Calculated properties

Task: estimate the r2SCAN result for GB diffusion of Al in the Σ5 (210)[001] symmetric tilt GB of fcc Ir (remark: this method missed its lab check).
Answer: energy of the substitutional Al above the most stable state of Al there 0.00 eV, energy of the pair of substitutional Al and a vacancy on Ir sites above the most stable state of Al there 1.31 eV and energy of the Al interstitial or interstitialcy above the most stable state of Al there 1.04 eV